{"compound": "CsDyMnBr₆", "space_group": "P312, No. 149", "method": "r2SCAN+U+rVV10 shifted to the HSE06 gap", "long-wavelength index of refraction": 1.74, "high-frequency dielectric constant ε∞": 3.03, "real part of the complex refractive index at 589 nm": 1.78, "Δn(λ → ∞)": 0.010, "refractive-index anisotropy at 589 nm": 0.013, "Abbe's number": 31}
{"compound": "NaCaI3", "space_group": "P-6c2", "method": "r2SCAN+rVV10", "closest Ca–I contact distance [angstrom]": 3.13, "closest Na–I contact distance [angstrom]": 3.20}
{"compound": "Sc₂CuSi₂", "space_group": "C2/m, No. 12", "method": "r2SCAN", "d ln μ/d ln V of the magnetic moment μ": 1.84, "incompressibility K [GPa]": 114}
{"compound": "Hf2AuP", "space_group": "R-3m", "method": "r2SCAN", "average volume of hafnium atoms by Bader partitioning [Å^3]": 13.9, "average volume of gold atoms by Bader partitioning [Å^3]": 27.7, "average volume of phosphorus atoms by Bader partitioning [Å^3]": 21.8}
{"compound": "nickel trifluoride", "space_group": "C2/m, No. 12", "method": "r2SCAN+U+rVV10", "mean Ni spin moment together with the spin it induces in its surroundings [μB]": 1}
{"compound": "Y₄PtAu₃", "space_group": "Pmm2, No. 25", "method": "r2SCAN", "ΔHf [eV atom⁻¹]": -1.06}
{"compound": "Sc3NiIr2Sn3", "space_group": "P-62m", "method": "r2SCAN", "unscreened plasma frequency [eV]": 2.55, "rms band velocity at the Fermi level [×10⁵ m/s]": 4.92, "resistivity–mean free path product (ρλ) [×10⁻¹⁶ Ω m²]": 39.7, "smallest principal plasma frequency [eV]": 1.83, "largest principal plasma frequency [eV]": 3.59, "ρλ product along the best axis [×10⁻¹⁶ Ω m²]": 24.7}
{"compound": "Na4In3GaS8", "space_group": "R-3m", "method": "r2SCAN", "average Bader charge of Na [e]": 0.86, "average Bader charge of In [e]": 1.46, "average Bader charge of Ga [e]": 1.39, "average Bader charge of S [e]": -1.15}
{"compound": "CaRh₂GeSi", "space_group": "P4/nmm, No. 129", "method": "r2SCAN", "spectral width of the indefinite-permittivity range [eV]": 0.00, "average imaginary part of the interband relative permittivity (800–2500 nm)": 46}
{"compound": "Mn₂CrVSe₆", "space_group": "R3, No. 146", "method": "r2SCAN", "d ln μ/d ln V of the magnetic moment μ": 0.54, "incompressibility K [GPa]": 77.3}
{"compound": "Ca4Pt2Zn3", "space_group": "C2/m", "method": "r2SCAN", "average Bader charge of Ca [e]": 1.28, "average Bader charge of Pt [e]": -1.80, "average Bader charge of Zn [e]": -0.51}
{"compound": "Rb₃Ce₂PuSe₆", "space_group": "C2/m, No. 12", "method": "r2SCAN+rVV10", "theoretical bandgap energy [eV]": 0.41}
{"compound": "Ni3InSnSe2", "space_group": "R-3m", "method": "r2SCAN", "absolute value of the nuclear quadrupole coupling constant of indium [MHz]": 392, "In NQR frequency ν_NQR (highest line) [MHz]": 65.3, "electric field gradient (EFG) Vzz at tin nuclei [×10²¹ V/m²]": 36.5, "(Vxx − Vyy)/Vzz at the Sn site": 0.00, "electric field gradient (EFG) Vzz at selenium nuclei [×10²¹ V/m²]": -0.46, "(Vxx − Vyy)/Vzz at the Se site": 0.00}
{"compound": "Na₄CeAc₃S₈", "space_group": "R3̄m, No. 166", "method": "r2SCAN+rVV10", "μ0M [T]": 0.028}
{"compound": "Ni₇Rh₂Cu₂", "space_group": "P1̄, No. 2", "method": "r2SCAN", "electric field gradient (EFG) Vzz at rhodium nuclei [×10²¹ V/m²]": -0.77, "(Vxx − Vyy)/Vzz at the Rh site": 0.55, "electric field gradient (EFG) Vzz at copper nuclei [×10²¹ V/m²]": -0.50, "(Vxx − Vyy)/Vzz at the Cu site": 0.52, "absolute value of the nuclear quadrupole coupling constant of copper [MHz]": 2.65, "Cu NQR frequency ν_NQR (highest line) [MHz]": 1.38}
{"compound": "Ag₂BiO₃", "space_group": "Pnna, No. 52", "method": "r2SCAN", "average volume of silver atoms by Bader partitioning [Å^3]": 19.0, "average volume of bismuth atoms by Bader partitioning [Å^3]": 15.4, "average volume of oxygen atoms by Bader partitioning [Å^3]": 12.7}
{"compound": "Sc8BiSb5", "space_group": "I-4", "method": "r2SCAN", "resistivity–mean free path product along the worst axis [×10⁻¹⁶ Ω m²]": 100, "transport spin polarisation [%]": 87}
{"compound": "Cs₂Cu₃NiF₁₀", "space_group": "P1̄, No. 2", "method": "r2SCAN+U", "μ0M [T]": 0.048}
{"compound": "Nb5W2", "space_group": "I4/mmm", "method": "r2SCAN", "DOS at EF with SOC [per eV per atom]": 0.99, "cohesive energy per atom with spin-orbit coupling (SOC) [eV atom⁻¹]": 6.72}
{"compound": "HgC₄N₂H₄Br₂", "space_group": "Imma, No. 74", "method": "r2SCAN with spin–orbit coupling", "spin splitting of the valence band [meV]": 0.00, "linear-in-k valence-band spin-splitting parameter [eV Å]": 0.00, "conduction band spin-splitting energy [meV]": 0.00, "conduction-band spin-splitting coefficient α [eV Å]": 0.00}
{"compound": "N₂H₉InP₂O₈", "space_group": "Fdd2, No. 43", "method": "r2SCAN", "conduction-band density-of-states effective mass [mₑ]": 0.46, "NC (300 K) [cm^-3]": 7.9e+18, "energy offset of the second conduction band from the first [eV]": 1.34, "hole effective mass [mₑ]": 11, "mh* (DOS) [mₑ]": 16, "300 K effective density of valence-band states NV [cm^-3]": 1.6e+21}
{"compound": "LaMgRh₂", "space_group": "P4/mmm, No. 123", "method": "r2SCAN", "elastic modulus c11 [GPa]": 138, "elastic modulus c12 [GPa]": 82.9, "elastic modulus c13 [GPa]": 80.8, "elastic modulus c33 [GPa]": 170, "elastic modulus c44 [GPa]": 34.2, "elastic modulus c66 [GPa]": 63.1}
{"compound": "Zr₂NbCu", "space_group": "P4/mmm, No. 123", "method": "r2SCAN", "elastic modulus c11 [GPa]": 144, "elastic modulus c12 [GPa]": 139, "elastic modulus c13 [GPa]": 95.0, "elastic modulus c33 [GPa]": 133, "elastic modulus c44 [GPa]": 53.0, "elastic modulus c66 [GPa]": 46.0}
{"compound": "GaV₄N₂S", "space_group": "P6̄m2, No. 187", "method": "r2SCAN", "per-atom electron population of the occupied N(2p) states": 4.2, "DOS-weighted average of E − EF over occupied N 2p states [eV]": -5.95, "per-atom electron population of the occupied S(3p) states": 4.6, "DOS-weighted average of E − EF over occupied S 3p states [eV]": -5.23}
{"compound": "Li₃CeY₂S₆", "space_group": "C2/m, No. 12", "method": "r2SCAN shifted to the HSE06 gap", "long-wavelength index of refraction": 2.15, "high-frequency dielectric constant ε∞": 4.60, "real part of the complex refractive index at 589 nm": 2.21, "Δn(λ → ∞)": 0.081, "refractive-index anisotropy at 589 nm": 0.094, "direct-transition absorption onset at α = 1 × 10⁴ cm⁻¹ [eV]": 2.94}
{"compound": "Cs3HgMn2Br9", "space_group": "R3m", "method": "r2SCAN+U+rVV10 shifted to the HSE06 gap", "long-wavelength index of refraction": 1.93, "high-frequency dielectric constant ε∞": 3.71, "real part of the complex refractive index at 589 nm": 2.01, "Δn(λ → ∞)": 0.007, "refractive-index anisotropy at 589 nm": 0.022, "direct-transition absorption onset at α = 1 × 10⁴ cm⁻¹ [eV]": 2.48}
{"compound": "NaCuNpBr₆", "space_group": "P3̄1c, No. 163", "method": "r2SCAN+U+rVV10", "μ0M [T]": 0.13}
{"compound": "NiPtIrO₆", "space_group": "P3̄1c, No. 163", "method": "r2SCAN+U", "net magnetization [μ_B/atom]": 0.11}
{"compound": "Li2TaNbIr2Al2", "space_group": "P-4m2", "method": "r2SCAN", "closest Ir–Al contact distance [angstrom]": 2.65, "closest Li–Al contact distance [angstrom]": 2.65, "closest Li–Nb contact distance [angstrom]": 2.65, "closest Ta–Ir contact distance [angstrom]": 2.65}
{"compound": "Cs₂KInI₄", "space_group": "P2/m, No. 10", "method": "r2SCAN+rVV10", "conduction-band density-of-states effective mass [mₑ]": 0.74, "NC (300 K) [cm^-3]": 1.6e+19, "energy offset of the second conduction band from the first [eV]": 0.66, "hole effective mass [mₑ]": 2.3, "mh* (DOS) [mₑ]": 2.9, "300 K effective density of valence-band states NV [cm^-3]": 1.2e+20}
{"compound": "LaPtCuSi2", "space_group": "I-4m2", "method": "r2SCAN", "Re εr at 633 nm wavelength": 1.4, "imaginary permittivity ε″ at 633 nm": 12}
{"compound": "Zr₃Co₂Al₅", "space_group": "P4/mbm, No. 127", "method": "r2SCAN", "d ln μ/d ln V of the magnetic moment μ": 14.8, "incompressibility K [GPa]": 136}